formula & space group & system & method & result & measured \\
\hline
Sn₂GeTe₃ & P3̄m1 & +2% (0001) biaxial strain, out-of-plane dimension fixed & MACE-MPA-0 (machine-learned potential) & energy relative to the unstrained cell 6.536 meV/atom; mean in-plane stress, positive in tension 1.647 GPa & - \\
wurtzite CdS & - & - & PBE+D3 & mean electron mass 0.12 electron masses & electron mass 0.2 m_e (0 K) \\